Ca$_{4}$AuGa$_{3}$ (Pmm2), neutral Ca-site vacancy (next to 4 Au and 3 Ga), 32-atom host supercell, chemical potentials taken from the elemental phases by SevenNet-l3i5 (machine-learned potential) (remark: doubtful: it relaxed to a cell whose proportions differ from the given one's by over 8%) → formation energy 1.83 eV
Ga$_{4}$Al$_{4}$N$_{7}$P (Cm), neutral interstitial P, 32-atom host supercell, chemical potentials taken from the elemental phases by TM (remark: doubtful: it includes the strain energy of another functional's geometry) → formation energy 4.69 eV
Mg$_{2}$VO$_{3}$ (Immm), neutral vanadium-site vacancy, 48-atom host supercell, chemical potentials taken from the elemental phases by r2SCAN → formation energy 0.92 eV
Pb$_{4}$S$_{2}$SeTe (R$\bar{3}$m), neutral antisite S on the Se sublattice, 32-atom host supercell, chemical potentials taken from the elemental phases by HSE06 (remark: doubtful: it includes the strain energy of another functional's geometry) → formation energy 0.18 eV